Computed values

BaLaRu2Ge2 (P4mm) by PET-OMAD-S (machine-learned potential) -> elastic constant C44 11.52 GPa, Poisson's ratio (Hill average) 0.310, longitudinal speed of sound in a polycrystal 3.797 km/s, transverse speed of sound in a polycrystal 1.994 km/s, elastic Debye temperature 233.1 K
Mo-Co compound MoCo2 (Cmcm) by MACE-MPA-0 (machine-learned potential) -> bulk modulus 221 GPa
Cu2SnSiO6 (Pmm2) by r2SCAN meta-GGA (remark: not the ground state; doubtful: it relaxed to a cell whose proportions differ from the given one's by over 8%) -> lowest optical phonon at the zone centre (negative if imaginary) 29.04 cm⁻¹
Pd-Au-Sn compound PdAuSn2 (P-3m1) by DFT-LDA (remark: doubtful) -> mean Fermi velocity 9.579 10⁵ m/s